* trigonal MgFeAlS4 [P3m1, no. 156]: r²SCAN+rVV10 calculated density 2.74 g/cm^3, cohesion energy 4.33 eV/atom
* Li2Zr2TaN5 [C2/m]: DFT (r2SCAN) calculated density 6.58 g/cm^3, cohesion energy 6.14 eV/atom